## P at the Σ27 (115)[1-10] symmetric tilt grain boundary in fcc Cu, substituting for Cu, 1.0 solute atoms per nm²
DFT-r2SCAN results
remark: may depend on the cell's size
shortest P-Cu distance: 2.43 Å
Bader charge of the P solute: -0.56 e
expansion normal to the boundary, relative to the clean one: -0.01 Å